4H-SiC, substitutional Y impurity at the C site, 4H polytype, quasi-cubic (k) C site, charge +2, 1 unpaired electron, Y relaxed off the site, no free-carrier scattering, 1e20 defects/cm³, averaged over directions / HSE06 (partly with r2SCAN force constants) + T-matrix and Boltzmann transport (remark: the same calculation in r2SCAN missed its lab check on dopants that give free carriers; the defect's scattering is probably a little low; leaves out scattering by the defect's spin or reorientation; from a small supercell, whose images affect the defect strongly) / lattice thermal conductivity at 300 K with defect scattering from force-constant changes only 172 W/(m·K)
cubic C in Fd-3m, In at a substitutional site, charge -1, no free-carrier scattering / PBEsol (partly with r2SCAN force constants) + T-matrix and Boltzmann transport (remark: the same calculation in r2SCAN missed its lab check on dopants that give free carriers; from a small supercell, whose images affect the defect strongly) / lattice contribution to the thermal conductivity at 300 K with 1 × 10¹⁷ defects per cm³ 2280 W/(m·K) / lattice thermal conductivity κ_L (300 K, 1e18 defects/cm³) 2110 W/(m·K) / lattice thermal conductivity at 300 K for a defect concentration of 1 × 10¹⁹ cm⁻³ 1440 W/(m·K) / lattice thermal conductivity (LTC) with 1 × 10^20 defects/cm^3 at T = 300 K 470 W/(m·K)
AlN, interstitial Ni atom, neutral, averaged over directions / HSE06 (partly with r2SCAN force constants) + T-matrix and Boltzmann transport (remark: the same calculation in r2SCAN missed its lab check) / lattice contribution to the thermal conductivity at 300 K with 1 × 10¹⁷ defects per cm³ 339 W/(m·K) / lattice thermal conductivity κ_L (300 K, 1e18 defects/cm³) 330 W/(m·K) / lattice thermal conductivity at 300 K for a defect concentration of 1 × 10¹⁹ cm⁻³ 279 W/(m·K) / lattice thermal conductivity (LTC) with 1 × 10^20 defects/cm^3 at T = 300 K 153 W/(m·K) / phonon thermal conductivity at 300 K and a defect density of 1 × 10²¹ cm⁻³ 51.7 W/(m·K)